Computed values

zinc-blende GaAs (F-43m), As on Ga's site next to a vacancy of Ga, charge -2, spin 1/2, about Cs symmetry, nucleus: As with 3 Ga at 2.43 to 2.44 Å, 7.84 Å from the atom with the most spin / HSE06 hybrid DFT (remark: the isotropic part lacks core polarization; in a test radical the isotropic part was over 25% off the all-electron value) / isotropic ⁷⁵As hyperfine coupling a: 89.8 MHz / axial ⁷⁵As hyperfine coupling b (A∥ = a + 2b): 4.25 MHz
4H-carborundum, vanadium substituting for silicon paired with arsenic substituting for silicon, 4H polytype, charge 0, spin 1, on the hexagonal site of Si and the quasi-cubic site of Si, about Cs symmetry, nucleus: As with 4 C at 1.89 to 1.94 Å, part of the defect, 3.17 Å from the atom with the most spin / DD-PBE0 on HSE06 geometries (remark: the isotropic part lacks core polarization) / isotropic ⁷⁵As hyperfine coupling a: 80.1 MHz / axial ⁷⁵As hyperfine coupling b (A∥ = a + 2b): 2.32 MHz
α-quartz silicon(IV) oxide, tin-arsenic pair (Sn_Si–As_Si), charge 0, spin 1/2, about C1 symmetry, nucleus: As with 4 O at 1.74 to 1.83 Å, part of the defect and with the most spin / HSE06 hybrid DFT (remark: this charge is never the stable one; the isotropic part lacks core polarization; in a test radical the isotropic part was over 25% off the all-electron value) / isotropic ⁷⁵As hyperfine coupling a: 4159 MHz / axial ⁷⁵As hyperfine coupling b (A∥ = a + 2b): 98.9 MHz
rutile GeO2 (P42/mnm), As on Ge's site next to As on Ge's site, charge +1, spin 1/2, about C2v symmetry, nucleus: As with 6 O at 1.88 to 2.01 Å, part of the defect and with the most spin / HSE06 hybrid DFT (remark: this charge is never the stable one; the isotropic part lacks core polarization; in a test radical the isotropic part was over 25% off the all-electron value) / isotropic ⁷⁵As hyperfine coupling a: 7844 MHz / axial ⁷⁵As hyperfine coupling b (A∥ = a + 2b): 4.36 MHz